ZrPt(131) surface (Cmcm, orthorhombic) | r²SCAN | surface energy σ 1.9 J m⁻²